Computed values

When the (1 1 0) facet of TiNi<sub>2</sub>Si (Fm-3m) is calculated with RPBE (remark: on (110), with the saddle 0.33 eV below the gas), the barrier to splitting gaseous H2O in RPBE is 0.00 eV.